When InAgMgCaSe4 (space group I-4) is calculated with PET-MAD-S 1.6 (machine-learned potential), the S-wave velocity of the polycrystalline material is 1.497 km s⁻¹ and the Debye temperature from elastic constants is 163.7 K. We ran DFT (r2SCAN) on Mn3Si (trimanganese silicide) (space group R-3m) and found that its S-wave velocity of the polycrystalline material is 3.537 km s⁻¹ and its Debye temperature from elastic constants is 512.0 K. When SrLi2PH (space group Cmcm) is calculated with DFT (PBEsol), the S-wave velocity of the polycrystalline material is 3.484 km s⁻¹ and the Debye temperature from elastic constants is 456.1 K. When Pd2FeSeS (space group Ima2) is calculated with PET-OMat-S (machine-learned potential), the S-wave velocity of the polycrystalline material is 2.310 km s⁻¹ and the Debye temperature from elastic constants is 310.3 K.